Calculated properties

Q: What does r2SCAN give for hexagonal LaRhBi (space group P-62m)?
A: The formation energy from the elements is -0.87 eV per atom.